{"formula": "K₂MgBr₄", "sg": "I4/mmm, No. 139", "xc": "r2SCAN+rVV10", "incompressibility [GPa]": 22}
{"formula": "La₄Sc₄AsSe₁₀Br", "sg": "P1, No. 1", "xc": "DFT (r2SCAN)", "modulus of rigidity (G) [GPa]": 30, "tensile modulus [GPa]": 78}